Calculated properties

r2SCAN + defect scattering theory run on intermetallic OsAl (Pm-3m, #221), native aluminum interstitial (remark: not checked against measurements; a host atom left its site as it relaxed; spin-orbit coupling would change it) finished: dilute-limit defect resistivity per at.% = 12.0 μΩ cm per at.%
HSE06//r2SCAN+rVV10 run on hydroxylated rutile SnO2(110), with 4.7 terminal OH and 4.7 bridging OH per nm², after replacing 9.3 OH per nm² by F, surface area of 1.29 nm² per cell (remark: sensitive to the slab's thickness) finished: surface-modification-induced change in vacuum level relative to the electrostatic potential at the slab center = 2.62 eV
r²SCAN run on AlAs (aluminum arsenide), H_{i} migration, path: the lowest for long-range travel, charge +1 (remark: not checked against measurements) finished: migration energy = 0.50 eV, activation volume for migration (positive when the barrier increases with pressure) = -6.8 Å^3, biaxial strain sensitivity of the activation energy for migration, (001) plane, tension positive, signed minimum over orientations = 19 meV/%, highest slope of migration energy vs. tensile biaxial strain in the (001) plane among hop orientations = 64 meV/%, min. dE_m/dε over orientations (uniaxial stress ∥ [110], tensile ε > 0) = 6 meV/%, maximum strain derivative of the migration barrier over orientations, uniaxial stress along [110] (tensile strain positive) = 57 meV/%
LDA run on a bilayer of WSSe (S-W-Se from the bottom) on MoSe2 sliding from AbA BcB to AbA CaC stacking, sites lettered from the bottom, anions in capitals, strained to a common lattice (remark: not checked against measurements; the LDA lacks long-range dispersion) finished: interlayer binding energy (in AbA BcB stacking) = 13.25 meV/Å²
r²SCAN run on alpha-quartz silicon dioxide (P3221, #154), carbon in an interstitial position, net charge 0 e finished: average Bader charge of 2 O atoms 3.2 Å from the defect center = -1.61 e, net atomic charge from Bader analysis for one Si atom 3.2 Å from the center of the defect = 3.23 e, net atomic charge from Bader analysis for one O atom 3.3 Å from the center of the defect = -1.61 e, net atomic charge from Bader analysis for one O atom 3.4 Å from the center of the defect = -1.62 e, net atomic charge from Bader analysis for one Si atom 3.6 Å from the center of the defect = 3.23 e, net atomic charge from Bader analysis for one O atom 4.8 Å from the center of the defect = -1.61 e
RPBE//rev-vdW-DF2 run on AlH3(N(CH3)3) adsorbate on the Al/Co-terminated (110) surface of CoAl (remark: the same calculation in rev-vdW-DF2 missed its lab check) finished: adsorption energy E_ads (negative = bound) = -2.48 eV, ΔE_form (ref. Al(s), CH4(g), NH3(g), H2(g)) = 0.90 eV
RPBE ΔSCF on r2SCAN+rVV10 geometries run on bare C54-TiSi2(001), Cl atom (in Cl3Si; bonded to Si, and to Ti of the surface; one of 2 alike) of reacted SiCl4 (split into Cl3Si (on Si and Ti) and Cl (on Ti)), coverage 0.64 per nm² (remark: not checked against measurements; the thin slab distorts; the surface is metastable, as it has a lower form; other products may be lower) finished: ΔEB(Cl 2p3/2) relative to Si-bonded Cl in SiCl4 gas with the surface's pre-adsorption work function added = -2.86 eV
r²SCAN run on substitution of Si by Cu at the coincidence interface formed by the Si-terminated (111) surface of CoSi2 and the Ta-terminated (0001) surface of WC-type TaN, optimal segregation site, A = 0.86 nm² per solute, coincidence lattice of 7:12 surface meshes, azimuthal rotation 10.9°, TaN strained by -2.2% and -2.2% (remark: an idealized interface, with no sites tried inside the TaN) finished: closest Cu-Si separation at the solute atom = 2.27 Å, closest Cu-Co separation at the solute atom = 2.40 Å, Bader charge of solute Cu = -0.05 e, copper solute atomic volume from Voronoi analysis = 13.1 Å^3
GGA-PBEsol run on hydroxylated m-HfO2(-111) surface (OH coverage: 2.3 nm⁻² terminal, 2.3 nm⁻² bridging), band of the O-H stretch of OH bonded to Hf (one mode per cell) at the reacting site before the step OH* + aniline → NHPh* + H2O, in-plane cell area of 1.3 nm² finished: avg. bond length (stretching bonds) = 0.972 Å
LAK on r2SCAN geometries run on amorphous In-Ga oxide (In:Ga = 3:1), In atom (bonded to 5 O; 2.05 Å from the defect) at an O vacancy (charge 0; the missing O was bonded to 4 In; nearest metals In at 1.9 Å, In at 2.1 Å, In at 2.3 Å, In at 3.0 Å and Ga at 3.2 Å) (remark: such values missed their lab check, which had only other elements; a learned potential made the glass; it may ionize in a larger cell) finished: ¹¹⁵In nuclear quadrupole coupling constant (C_Q) = 103 MHz
r2SCAN+rVV10 run on one Cu atom on free-standing monolayer 1H-MoS2 with one S vacancy in the upper face, at 2% biaxial tension (remark: not checked against measurements) finished: penetration barrier from above, relative to the landing site = 3.77 eV, penetration barrier from below, relative to the landing site = 2.82 eV
RPBE on r2SCAN+rVV10 geometries run on single Ta adatom on a free-standing pristine GaS monolayer (remark: the same calculation in r2SCAN+rVV10 missed its lab check) finished: transition-state energy relative to the isolated atom, for passage through the sheet = -1.95 eV